First-principles data

Task: estimate the PBEsol result for HfO₂ (polar orthorhombic, No. 29) doped with Al and Mo on 6.25% and 3.12% of the cation sites respectively (σ = 0, single SQS configuration, Hf₂₉Al₂MoO₆₄) (remark: not checked against measurements).
Answer: a-axis lattice constant 5.235 Å, lattice parameter b 4.985 Å and unit-cell edge c 5.023 Å

Q: What does HISS give for the nitrogen-vacancy pair (NO–VO) in β-Ga₂O₃ (on O bonded to 3 Ga at 1.91 Å on average and O bonded to 4 Ga at 2.01 Å on average, magnetization 1 μB per cell at charge 0 and 0 μB per cell at charge -1, not the lowest-energy form at charge -1) (remark: one charge is never the lowest (negative U); such values missed their lab check)?
A: The vertical defect-to-conduction-band transition energy, initial charge -1 is 2.68 eV.

Task: estimate the optB88-vdW//rev-vdW-DF2 result for the reaction CH3OH* → CH3* + OH* on Rh(211) precovered with 1.7 (MeCp) per nm² (1.78 nm² cell) (remark: the same calculation in rev-vdW-DF2 missed its lab check on clean surfaces' barriers; the layer has a lower arrangement that the search missed; a lower path, on which other bonds change too, may exist).
Answer: barrier height from the adsorbed reactant to the transition state 1.58 eV, reverse activation barrier from the separately adsorbed products 2.50 eV and apparent activation barrier, referenced to the gas-phase reactant 0.71 eV

Q: What does r2SCAN give for cleavage fracture on a (001) plane decorated with N_Si substitutional defects in MoSi₂ [I4/mmm] (C11b structure, N sheet of 2.44 nm⁻² or 1 per 4 primitive surface cells, uncharged cell, fracture plane between atomic layers spaced 1.33 Å, Si outermost on each face)?
A: The decohesion stress at 2.2 Å opening without atomic relaxation is 3.70 GPa.

Task: estimate the PBEsol (partly with r²SCAN force constants) + T-matrix and Boltzmann transport result for substitutional magnesium (MgC) in cubic diamond (C) (neutral charge state, spin magnetic moment 2 μB) (remark: the same calculation in r2SCAN missed its lab check; leaves out scattering by the defect's spin or reorientation; rough, as it's largely extrapolated to long waves; rough, as its spin state depends on the k-points; sensitive to a small gap between the defect's levels).
Answer: lattice thermal conductivity at 300 K for a defect concentration of 1 × 10²¹ cm⁻³ 67.8 W m-1 K-1

Q: What does HSE06 give for the gallium-vacancy pair (GaAl–VAl) in w-AlN (M_tot = 3 μ_B at q = 0, M_tot = 2 μ_B at q = -1) (remark: such values missed their lab check)?
A: The Franck–Condon relaxation energy in charge state 0 after a vertical transition from charge state -1 is 0.63 eV, the HR factor, q = 0, starting at the q = -1 geometry is 10, the 1D effective phonon energy ħΩ, charge 0, 0/-1 CCD is 52 meV, the Franck–Condon relaxation energy in charge state -1 after a vertical transition from charge state 0 is 0.65 eV, the HR factor, q = -1, starting at the q = 0 geometry is 9.4 and the 1D effective phonon energy ħΩ, charge -1, 0/-1 CCD is 59 meV.

Q: What does HSE06 + transition-state theory with a kT/h prefactor give for a regular N atom near the interface of nitrided SiO2 on the polar faces of 4H-SiC (1.0 Å into the 4H-SiC from interface 2, the C face, (000-1), of 4H-SiC against nitrided SiO2, total charge +1, reaction: H in a bond of the channel → H on the interface's N) (remark: one path at one site in one model; not checked against measurements)?
A: The common logarithm of the zero-point-corrected back-reaction rate in s⁻¹ at 125 °C is 4.1 and the common logarithm of the zero-point-corrected back-reaction rate in s⁻¹ at 400 °C is 7.9.

Q: What does r2SCAN give for tantalum-site yttrium (YTa) in TaN [P-62m] (lowest-energy inequivalent site) (remark: not checked against measurements; may not be converged with the cell's size)?
A: The solution energy of Y relative to bulk Y and bulk Ta is -0.57 eV.

Q: What does optB86b-vdW on r²SCAN geometries give for a molybdenum interstitial (Moᵢ) in Nb₄N₃ [I4/mmm] (remark: not checked against measurements)?
A: The dissolution energy of Mo, referenced to bulk Mo is 6.94 eV.

Q: What does r2SCAN give for an In atom (bonded to 5 O; 3.46 Å from the defect) at interstitial H (charge -1; as a hydroxyl; nearest metals In at 2.4 Å, In at 2.7 Å, In at 2.8 Å, In at 2.8 Å and Zn at 3.2 Å) in amorphous In-Zn oxide (In:Zn = 5:1) (remark: such values missed their lab check, which had only other elements; a learned potential made the glass; it may ionize in a larger cell; metals trap two of the electrons, and in HSE06 such forms are almost never as stable as charge +1; includes a lasting rearrangement of the glass; the sign means little, as η is near 1)?
A: The C_Q (e²qQ/h) of ¹¹⁵In is -106 MHz and the η (EFG) is 0.96.

Q: What does optB88-vdW on rev-vdW-DF2 geometries give for an ordered monolayer of the thiol C4H10S (R-SH → RS* + H*, R = butyl, H* on a surface anion) on clean MgO(100) (remark: this kind of calculation missed its lab check; at one density or more, protons moved, so the layer isn't quite the equation's product)?
A: The packing density with the lowest energy per molecule among 3.25, 3.79 and 4.55 is 4.55 molecules/nm².

Q: What does G0W0@ωB97X-D3(BJ)//ωB97X-D3(BJ) give for gaseous InMe3(NMe3) (name: trimethyl(trimethylamine)indium)?
A: The negative of the energy of occupied level 1 relative to vacuum, counted from the highest, degenerate levels grouped is 8.6 eV.

Q: What does rev-vdW-DF2 give for CH3 adsorbed on Si-terminated CoSi2(111) precovered with 3.6 CO per nm² (1.12 nm² cell)?
A: The minimum adsorbate–surface C–Si distance is 1.90 Å and the adsorbate C–H bond length is 1.10 Å.

Q: What does HSE06 ΔSCF on r²SCAN+rVV10 geometries give for an O atom (in C9H24N3O3Zr; bonded to 2 O) of the adsorbed product of the step O-Zr(NEtMe)3* + O3 → O-Zr(NEtMe)2(NMeCHMe-OOOH)* (earlier: Zr(NEtMe)4 binds at O-H and loses NEtMe as HNEtMe) on (101) surface of α-cristobalite SiO₂ with a single-silanol density of 4.9 nm⁻² (coverage 0.61 × 10¹⁴ cm⁻²) (remark: not checked against measurements; the product may have lower forms; less sure, as electrons probably drifted into a level that the hole pulls down)?
A: The ΔBE O 1s (ref. O bonded to 2 O in gas-phase O₃) is -6.84 eV.

Q: What does PW6B95-D3(BJ)//ωB97X-D3(BJ) give for the gas-phase protolysis Sn(CH3)4 + HBr → Sn(CH3)3Br + CH4 (remark: the same calculation in ωB97M-V missed its lab check on activation energies)?
A: The enthalpy of the singlet transition state relative to the separated reactants at 298 K is 70.6 kJ mol⁻¹.

Task: estimate the detailed balance with unit sticking on optB88-vdW//rev-vdW-DF2 result for Al(Me-amd)I2 adsorbed on Al/Cu-terminated θ-CuAl2(101) (Me-amd: N,N'-dimethylacetamidinate) (remark: the same calculation in rev-vdW-DF2 missed its lab check on binding energies).
Answer: log10 of the desorption rate constant in s⁻¹ at 200 °C 1.1, log10 of the desorption rate constant in s⁻¹ at 300 °C 4.3 and log10 of the desorption rate constant in s⁻¹ at 400 °C 6.5

Task: estimate the rev-vdW-DF2 result for the reaction Si2Cl6* → SiCl2SiCl3* + Cl* on Si-terminated C54-TiSi2(111) precovered with 3.3 (Cp) per nm² (in-plane cell area 1.82 nm²) (remark: the barrier may be too high, as the path starts above the reactants' lowest state; the barrier may be too low, as DFT didn't follow the whole path).
Answer: Cl-Si bond length in the transition state (breaking bond) 2.48 Å, modulus of the imaginary harmonic frequency of the transition structure on a rigid slab 125 cm^-1, transition-state net Bader charge of the adsorbate -0.63 e and zero-point vibrational energy correction to the forward reaction barrier -0.05 eV

Task: estimate the HSE06 on r²SCAN geometries result for an O atom (bonded to 4 Zn; 2.56 Å from the defect) at an O vacancy holding two H (charge +2; as one H on metal and a hydroxyl; the missing O was bonded to 2 In and 2 Zn; nearest metals Zn at 2.2 Å, In at 2.2 Å, Zn at 2.3 Å, In at 2.6 Å and In at 2.9 Å) in a-In-Zn-O (cation ratio In:Zn = 2:1) (remark: such values missed their lab check; a learned potential made the glass; includes a lasting rearrangement of the glass).
Answer: oxygen-17 quadrupolar coupling C_Q -0.61 MHz

Task: estimate the r2SCAN result for the 12 O atoms (those within 4 Å of the defect) at an O vacancy (charge +2; the missing O was bonded to 1 In and 3 Ga; nearest metals Ga at 2.2 Å, Ga at 2.3 Å, Ga at 2.3 Å, In at 2.7 Å and Ga at 3.0 Å) in a-In-Ga-O (cation ratio In:Ga = 1:1) (remark: not checked against measurements; a learned potential made the glass; without the cell's charged background, about 0.2 eV higher per unit of positive charge).
Answer: initial-state ⟨EB(defect) − EB(no defect)⟩ for the O 1s level of the same atoms 0.46 eV

Task: estimate the ωB97M-V/SMD//B3LYP-D4 result for the aqueous cleavage of the Si-N bond of Si(NHSiH3)3-NH2 (a cluster model of silicon nitride) by NH2O⁻ (3 further explicit waters, etchant at 1 mol/L, associative path) (remark: this method missed its lab check).
Answer: relative electronic energy of TS1 (Si–O formation and H transfer, separated reactants set to zero) -9.2 kJ mol⁻¹, electronic energy of adduct IM1 with respect to the separated reactants -53.5 kJ mol⁻¹, TS2 electronic energy (H transfer, vs. free reactants) -34.1 kJ mol⁻¹ and electronic energy of the adduct intermediate IM2 with respect to the separated reactants -74.6 kJ mol⁻¹

Task: estimate the r²SCAN+rVV10 result for S_O near the interface of monolayer WS₂ capped with amorphous HfO₂ (layer: amorphous HfO₂, distance from interface 1: 6.0 Å, bonded atoms: 3 Hf) (remark: one site in one model; the same calculation in HSE06 missed its lab check).
Answer: defect effective U parameter centered on charge state +1 -0.94 eV

Task: estimate the rev-vdW-DF2 result for CHOH adsorbed on C₆H₆-precovered Mo(110) with 1.7 C₆H₆ per nm² (in-plane cell area 1.75 nm²) (remark: this method missed its lab check on clean surfaces; an adsorbed state may be short-lived; the clean surface's cell may differ in width).
Answer: ΔΔE_ads vs. clean surface (positive = weaker binding) 0.12 eV

Q: What does transition-state theory with Eckart tunneling on r²SCAN-D4//ωB97X-D3(BJ) give for the gas-phase protolysis Pt(MeCp)(CH3)(NH2)2 + NH3 → Pt(MeCp)(NH2)3 + CH4 (remark: the same calculation in ωB97M-V missed its lab check on rates)?
A: The log10 k at 100 °C (high-pressure limit, k in cm³ molecule⁻¹ s⁻¹) is -37.0, the log10 k at 200 °C (high-pressure limit, k in cm³ molecule⁻¹ s⁻¹) is -32.4, the log10 k at 300 °C (high-pressure limit, k in cm³ molecule⁻¹ s⁻¹) is -29.2 and the log10 k at 400 °C (high-pressure limit, k in cm³ molecule⁻¹ s⁻¹) is -26.9.

Q: What does HSE06 on r²SCAN+rVV10 geometries give for the zinc-blende phase of Al₀.₆₇Sc₀.₃₃N in which hafnium substitutes for 2.08% of the cations and carbon for 2.08% of the anions (σ = 0, single SQS configuration, Al₃₁Sc₁₆HfCN₄₇) (remark: not checked against measurements)?
A: The ΔE vs. wurtzite (B4) is 115.7 meV per formula unit.

Task: estimate the rev-vdW-DF2 result for the reaction Co(CO)₄* → Co(CO)₃* + CO* on the Co/Si termination of CoSi(100) precovered by CO at 3.4 per nm² (in-plane cell area 1.17 nm²) (remark: this method missed its lab check on clean surfaces' barriers; only an estimate, as no saddle converged; the clean surface's value is doubtful).
Answer: change in apparent activation energy relative to the clean surface, both measured from the gas phase 0.18 eV

Task: estimate the r2SCAN result for an Si vacancy containing added H near the interface of Si₃N₄ with the (001) face of Si (3.8 Å from interface 1 on the Si side) (remark: one site in one model; the defect moves or rebonds away from this site; includes a wider rearrangement of the stack; a broken-symmetry spin state; not checked against measurements).
Answer: energy released on capture of an interstitial H atom from 8.5 Å inside the Si (EC − EF = 0 in Si) 1.47 eV

Q: What does PBEsol ΔSCF on r²SCAN+rVV10 geometries give for a C atom (in C5H13O2Si; bonded to 2 H and 2 C) of reacted Si(nPr)(OMe)3 (split into C5H13O2Si (on W) and CH3O (on W)) on bare W(110) (coverage 0.67 per nm²) (remark: its lab check passed, but had no case like this; other products may be lower; a charge-transfer final state, so the main line may lie higher)?
A: The EB(C 1s) (EF = 0, calibrated to one experimental line) is 284.99 eV.

Q: What does r²SCAN-D4//ωB97X-D3(BJ) give for the gas-phase dissociative ionization e⁻ + BCl(NMe2) → BCl + NMe2⁺ (rearranged) + 2 e⁻ (remark: not checked against measurements)?
A: The thermodynamic threshold energy at 0 K is 9.85 eV.

Task: estimate the harmonic transition-state theory on rev-vdW-DF2 result for CHCCHCC* → CHCCCC* + H* on Al/Ru-terminated RuAl(110) (remark: this method missed its lab check on barriers).
Answer: log10 of the forward rate constant in s⁻¹ at 200 °C -0.5, log10 of the forward rate constant in s⁻¹ at 300 °C 2.0, log10 of the forward rate constant in s⁻¹ at 400 °C 3.7 and log10 of the reverse rate constant in s⁻¹ at 300 °C, per site at unit coverages 6.4

Q: What does rev-vdW-DF2 give for a bilayer of α-In2Se3-type In2Te3 (fourfold side down) on α-In2Se3-type In2Te3 (fourfold side up) sliding from AcBbA BaAcB to AcBbA CbBaC stacking (sites lettered from the bottom, anions in capitals) (remark: not checked against measurements; sensitive to the choice of valence shells)?
A: The interlayer binding energy (in AcBbA CbBaC stacking) is 16.41 meV/Å².

Q: What does PBEsol ΔSCF on r²SCAN geometries give for the nitrogen-vacancy pair (NP–VP) in zinc-blende GaP (charge +1, atom: N with 4 Ga at 1.96 to 2.09 Å, part of the defect) (remark: such values missed their lab check; one k-point can split like atoms by about 0.3 eV)?
A: The N 1s core-level shift with respect to N_P in the 0 charge state is 0.39 eV.

Q: What does r²SCAN ΔSCF on r²SCAN+rVV10 geometries give for an F atom (bonded to Mo, and to La of the surface; accepting 2 H bonds from O) of intact adsorbed MoF6 on La₂O₃(0001) (hexagonal, hydroxylated, 10.0 OH/nm²) (coverage 0.83 × 10¹⁴ cm⁻²) (remark: its lab check passed, but had no case like this; one of several forms of this termination; the surface is metastable, as it has a lower form; a bond of the surface opens; a little less sure, as it converged slowly)?
A: The F 1s binding energy (referenced to the vacuum level of the adsorbate-free surface, calibrated to one measured line) is 688.31 eV.